compound, symmetry, case, method, remark, result
monoclinic ruthenium iridium telluride Ru3IrTe8, P2/m, -, r2SCAN, -, V/N 23 A^3/atom
triclinic Ba18Mo6O54RhY11, P-1, -, r2SCAN, -, density ρ 6.07 g/cm³; decomposition energy ΔEd (compound minus competing phases) 6 meV/atom; cohesion energy 6.16 eV atom⁻¹
SmPt3Ge, P4/nmm, (201) surface, r2SCAN, -, E_vac − EF 4.4 eV
rhombohedral gallium hafnium selenide GaHfSe3, R3m, -, r²SCAN+rVV10, -, density ρ 6.73 g/cm³; decomposition energy ΔEd (compound minus competing phases) 157 meV/atom; cohesion energy 4.61 eV atom⁻¹; density of states at the Fermi level 0.49 per eV per atom
tetragonal samarium iron silicide SmFe2Si2 (103), I4/mmm, treated as non-magnetic, r2SCAN, -, E_vac − EF 4.0 eV
monoclinic Ba2CsF2Hg2NaSe2Te2, Cm, -, r²SCAN+rVV10, -, total magnetic moment per atom 0.0 Bohr magnetons per atom
Sc7PbB12Bi, P3m1, -, r²SCAN+rVV10, -, V/N 12 A^3/atom
tetragonal copper zinc silicide Cu5Zn4Si, I4/mmm, -, r2SCAN, -, formation energy from the elements 0.0 eV atom⁻¹
rhombohedral CoGeMgMnO6, R3, -, HSE06, -, formation energy from the elements -1.9 eV atom⁻¹
triclinic strontium chromium niobium oxide Sr8CrNb15O48, P1, -, r2SCAN, the magnetic order is undecided, maximum magnetic moment on an individual atom 0.84 Bohr magnetons; saturation magnetisation μ_0M_s 0.01 T; ferromagnetic stabilization energy relative to the lowest competing magnetic order 0.0 meV per magnetic atom
Re3ON, P-3m1, -, r2SCAN, -, formation energy from the elements -0.5 eV atom⁻¹
BaGe2O5, Cmce, -, HSE06, -, calculated band gap 4.0 eV
monoclinic gallium chromium oxide GaCrO3 (20-1), C2/m, -, r2SCAN, -, γ_surf 1.1 J/m²
triclinic cesium thulium zirconium selenide CsTmZrSe4, P-1, -, r²SCAN+rVV10, -, density ρ 5.06 g/cm³; decomposition energy ΔEd (compound minus competing phases) -14 meV/atom
tetragonal AgBeGeLiS4, I-4, -, HSE06, -, calculated Eg^dir 3.53 eV; calculated band gap with SOC 3.30 eV; density ρ 3.53 g/cm³; decomposition energy ΔEd (compound minus competing phases) -3 meV/atom
tetragonal sodium lanthanum selenide NaLaSe2, I41/amd, -, r²SCAN+rVV10, -, density ρ 4.74 g/cm³; decomposition energy ΔEd (compound minus competing phases) 6 meV/atom; cohesion energy 4.70 eV atom⁻¹
TiCoNiAl, F-43m, -, r2SCAN, -, formation energy from the elements -0.6 eV atom⁻¹
rhombohedral bismuth indium selenide BiInSe3, R3m, -, r²SCAN+rVV10, -, density ρ 6.33 g/cm³; cohesion energy 3.18 eV atom⁻¹
trigonal GeS, P31c, -, optB86b-vdW, -, total magnetic moment per atom 0.0 Bohr magnetons per atom
tetragonal magnesium vanadium molybdenum oxide Mg32V7MoO40, P4/m, -, r²SCAN+U, -, V/N 10 A^3/atom
orthorhombic GeNi2Se, Pmma, -, r²SCAN+rVV10, -, formation energy from the elements -0.2 eV atom⁻¹
tetragonal S4SiTl2Zn, I-4, -, r²SCAN+rVV10, -, V/N 24 A^3/atom
orthorhombic bismuth rhenium oxide BiReO4, Cmcm, -, r2SCAN, the magnetic order is undecided, maximum magnetic moment on an individual atom 0.18 Bohr magnetons; saturation magnetisation μ_0M_s 0.00 T; unsigned degree of spin polarisation at EF 0.00 %; ferromagnetic stabilization energy relative to the lowest competing magnetic order 0.0 meV per magnetic atom
orthorhombic thorium hafnium zirconium nitride ThHfZrN4, Cmc21, -, r2SCAN, -, formation energy from the elements -1.9 eV atom⁻¹